Simulation summary

Q: What does HSE06@PBE give for a nanosheet of TeI (both in-plane lattice constants changed by -1.5%)?
A: The computed band gap is 1.50 eV.

Q: What does HSEsol give for monoclinic Ga2Al2As3Bi (Pm) (under uniaxial strain of -0.5% in the [100] direction) (remark: doubtful: the step to a band edge, which was taken from another method's bands, may not hold here)?
A: The computed band gap is 0.00 eV.

Task: estimate the GGA-PBEsol result for AuBiS2 (P3m1) (on the lattice of AuBiSe2).
Answer: computed band gap 0.00 eV

Q: What does GGA-PBEsol give for fluorite-type CoSi2 (biaxially strained by +1% in the (001) plane, cell otherwise fixed)?
A: The computed band gap is 0.00 eV.